Calculated properties

Pd8Sn2Bi (C2/m), -0.8% uniaxial strain along [100] by DFT-PBEsol => computed band gap E<sub>g</sub> 0.00 eV